Calculated properties

Task: estimate the revPBE result for triclinic Ag2Mo2O7 (remark: it relaxed far from the starting structure).
Answer: static relative permittivity 4.6
In the lab, it shows a static permittivity of 13.3 (ceramic, microwave, sintered at 460 C).

Task: estimate the LDA result for beta-Bi2Mo2O9.
Answer: static relative permittivity 26.4
Experimentally, it has a static permittivity of 38 (ceramic, at microwave frequency).